DFT results

When VTaO4 in P2/c is calculated with DFT-r2SCAN, the lowest optical phonon at the zone centre (negative if imaginary) is 115.3 cm⁻¹. We ran DFT-PBEsol on Mg4Pb in P-3m1 and found that its lowest optical phonon at the zone centre (negative if imaginary) is 44.14 cm⁻¹.